First-principles data

Ga2BAs3 (space group P3m1), -1% biaxial strain in the (0001) plane / DFT-r2SCAN (remark: without LO-TO splitting) / top optical phonon 645 cm-1
V$_{2}$Ni (space group Fm$\bar{3}$m) / PET-OMat-S (machine-learned potential) (remark: without LO-TO splitting) / top optical phonon 226 cm-1